{"compound": "monoclinic Ba2HgSbP", "space_group": "P2_1/m", "system": "antimony-121 Mössbauer spectra", "method": "r²SCAN+rVV10", "isomer shift against InSb (Sb) [mm/s]": 0.42, "quadrupole coupling (Sb) [mm/s]": 8.31, "field gradient Vzz (Sb) [×10²¹ V/m²]": -19.0, "field gradient's asymmetry (Sb)": 0.73}
{"compound": "Pt2SbTe3", "space_group": "P-3m1", "system": "121Sb Mössbauer spectrum", "method": "r²SCAN+rVV10", "isomer shift against InSb (Sb) [mm/s]": -1.92, "quadrupole coupling (Sb) [mm/s]": -5.33, "field gradient Vzz (Sb) [×10²¹ V/m²]": 12.2, "field gradient's asymmetry (Sb)": 0.00}
{"compound": "monoclinic La6Si2SbTe3", "space_group": "C2/m", "system": "antimony-121 Mössbauer spectra", "method": "r²SCAN+rVV10", "isomer shift against InSb (Sb) [mm/s]": 1.13, "quadrupole coupling (Sb) [mm/s]": -0.98, "field gradient Vzz (Sb) [×10²¹ V/m²]": 2.23, "field gradient's asymmetry (Sb)": 0.23}
{"compound": "monoclinic Na2CeSbS4", "space_group": "P2/m", "system": "antimony-121 Mössbauer spectra", "method": "r²SCAN", "isomer shift against InSb (Sb) [mm/s]": -8.98, "quadrupole coupling (Sb) [mm/s]": 0.56, "field gradient Vzz (Sb) [×10²¹ V/m²]": -1.28, "field gradient's asymmetry (Sb)": 0.86}
{"compound": "Nb2Ir2InSb", "space_group": "I-42d", "system": "121Sb Mössbauer spectrum", "method": "r²SCAN", "isomer shift against InSb (Sb) [mm/s]": 3.00, "quadrupole coupling (Sb) [mm/s]": -0.39, "field gradient Vzz (Sb) [×10²¹ V/m²]": 0.88, "field gradient's asymmetry (Sb)": 0.00}
{"compound": "hexagonal SrIr6SiSb3", "space_group": "P-6m2", "system": "antimony-121 Mössbauer spectra", "method": "r²SCAN", "isomer shift against InSb (Sb) [mm/s]": 2.38, "quadrupole coupling (Sb) [mm/s]": 3.63, "field gradient Vzz (Sb) [×10²¹ V/m²]": -8.29, "field gradient's asymmetry (Sb)": 0.85}
{"compound": "tetragonal Ni6SnSb", "space_group": "P4/mmm", "system": "antimony-121 Mössbauer spectra", "method": "r²SCAN", "isomer shift against InSb (Sb) [mm/s]": 2.97, "quadrupole coupling (Sb) [mm/s]": -0.22, "field gradient Vzz (Sb) [×10²¹ V/m²]": 0.51, "field gradient's asymmetry (Sb)": 0.00}
{"compound": "tetragonal La2Rh2Sb", "space_group": "P4/mbm", "system": "antimony-121 Mössbauer spectra", "method": "r²SCAN", "isomer shift against InSb (Sb) [mm/s]": 1.00, "quadrupole coupling (Sb) [mm/s]": 6.84, "field gradient Vzz (Sb) [×10²¹ V/m²]": -15.6, "field gradient's asymmetry (Sb)": 0.00}
{"compound": "tetragonal Ca4SbAsO", "space_group": "I4mm", "system": "antimony-121 Mössbauer spectra", "method": "r²SCAN", "isomer shift against InSb (Sb) [mm/s]": 1.82, "quadrupole coupling (Sb) [mm/s]": 0.77, "field gradient Vzz (Sb) [×10²¹ V/m²]": -1.75, "field gradient's asymmetry (Sb)": 0.00}
{"compound": "Cs3SbS4", "space_group": "Pnma", "system": "121Sb Mössbauer spectrum", "method": "r²SCAN+rVV10", "isomer shift against InSb (Sb) [mm/s]": 3.01, "quadrupole coupling (Sb) [mm/s]": 0.94, "field gradient Vzz (Sb) [×10²¹ V/m²]": -2.15, "field gradient's asymmetry (Sb)": 0.77}
{"compound": "KMnSbI6", "space_group": "P312", "system": "121Sb Mössbauer spectrum", "method": "r²SCAN+rVV10", "isomer shift against InSb (Sb) [mm/s]": -8.53, "quadrupole coupling (Sb) [mm/s]": 0.13, "field gradient Vzz (Sb) [×10²¹ V/m²]": -0.31, "field gradient's asymmetry (Sb)": 0.06}
{"compound": "rhombohedral Na2TlSbBr6", "space_group": "R3", "system": "antimony-121 Mössbauer spectra", "method": "r²SCAN+rVV10", "isomer shift against InSb (Sb) [mm/s]": -9.60, "quadrupole coupling (Sb) [mm/s]": 0.49, "field gradient Vzz (Sb) [×10²¹ V/m²]": -1.13, "field gradient's asymmetry (Sb)": 0.00}
{"compound": "NaCa2SbO", "space_group": "P4/mmm", "system": "121Sb Mössbauer spectrum", "method": "r²SCAN", "isomer shift against InSb (Sb) [mm/s]": 1.91, "quadrupole coupling (Sb) [mm/s]": -1.68, "field gradient Vzz (Sb) [×10²¹ V/m²]": 3.83, "field gradient's asymmetry (Sb)": 0.00}
{"compound": "trigonal LaZrSbO6", "space_group": "P-31c", "system": "antimony-121 Mössbauer spectra", "method": "r²SCAN", "isomer shift against InSb (Sb) [mm/s]": 8.25, "quadrupole coupling (Sb) [mm/s]": -0.77, "field gradient Vzz (Sb) [×10²¹ V/m²]": 1.75, "field gradient's asymmetry (Sb)": 0.00}
{"compound": "NaGe3SbTe5", "space_group": "R3m", "system": "121Sb Mössbauer spectrum", "method": "r²SCAN+rVV10", "isomer shift against InSb (Sb) [mm/s]": -6.68, "quadrupole coupling (Sb) [mm/s]": -1.43, "field gradient Vzz (Sb) [×10²¹ V/m²]": 3.26, "field gradient's asymmetry (Sb)": 0.00}
{"compound": "orthorhombic La2SbS5", "space_group": "Pbam", "system": "antimony-121 Mössbauer spectra", "method": "r²SCAN", "isomer shift against InSb (Sb) [mm/s]": -4.38, "quadrupole coupling (Sb) [mm/s]": 0.41, "field gradient Vzz (Sb) [×10²¹ V/m²]": -0.94, "field gradient's asymmetry (Sb)": 0.65}
{"compound": "Sc3Sb2Se", "space_group": "Immm", "system": "121Sb Mössbauer spectrum", "method": "r²SCAN", "isomer shift against InSb (Sb) [mm/s]": 1.48, "quadrupole coupling (Sb) [mm/s]": 0.15, "field gradient Vzz (Sb) [×10²¹ V/m²]": -0.35, "field gradient's asymmetry (Sb)": 0.57}
{"compound": "rhombohedral Pt2SbTe", "space_group": "R3m", "system": "antimony-121 Mössbauer spectra", "method": "r²SCAN+rVV10", "isomer shift against InSb (Sb) [mm/s]": -1.53, "quadrupole coupling (Sb) [mm/s]": -2.36, "field gradient Vzz (Sb) [×10²¹ V/m²]": 5.39, "field gradient's asymmetry (Sb)": 0.00}
{"compound": "Ba2Pd2SbAs", "space_group": "P-6m2", "system": "121Sb Mössbauer spectrum", "method": "r²SCAN+rVV10", "isomer shift against InSb (Sb) [mm/s]": 1.31, "quadrupole coupling (Sb) [mm/s]": 6.55, "field gradient Vzz (Sb) [×10²¹ V/m²]": -14.9, "field gradient's asymmetry (Sb)": 0.00}
{"compound": "orthorhombic CrAm2SbO7", "space_group": "Imma", "system": "antimony-121 Mössbauer spectra", "method": "r²SCAN", "isomer shift against InSb (Sb) [mm/s]": 7.60, "quadrupole coupling (Sb) [mm/s]": -5.19, "field gradient Vzz (Sb) [×10²¹ V/m²]": 11.8, "field gradient's asymmetry (Sb)": 0.31}
{"compound": "cubic Cu4AuSb", "space_group": "F-43m", "system": "antimony-121 Mössbauer spectra", "method": "r²SCAN", "isomer shift against InSb (Sb) [mm/s]": -1.84, "quadrupole coupling (Sb) [mm/s]": 0.00}
{"compound": "tetragonal Pt5GeSb", "space_group": "P4/mmm", "system": "antimony-121 Mössbauer spectra", "method": "r²SCAN", "isomer shift against InSb (Sb) [mm/s]": 0.66, "quadrupole coupling (Sb) [mm/s]": -2.07, "field gradient Vzz (Sb) [×10²¹ V/m²]": 4.72, "field gradient's asymmetry (Sb)": 0.00}
{"compound": "orthorhombic BaCuSb2Te4", "space_group": "Cmcm", "system": "antimony-121 Mössbauer spectra", "method": "r²SCAN+rVV10", "isomer shift against InSb (Sb) [mm/s]": -5.67, "quadrupole coupling (Sb) [mm/s]": -3.85, "field gradient Vzz (Sb) [×10²¹ V/m²]": 8.79, "field gradient's asymmetry (Sb)": 0.52}
{"compound": "orthorhombic CsRbSbF5", "space_group": "Cmcm", "system": "antimony-121 Mössbauer spectra", "method": "r²SCAN", "isomer shift against InSb (Sb) [mm/s]": -4.28, "quadrupole coupling (Sb) [mm/s]": 13.80, "field gradient Vzz (Sb) [×10²¹ V/m²]": -31.5, "field gradient's asymmetry (Sb)": 0.06}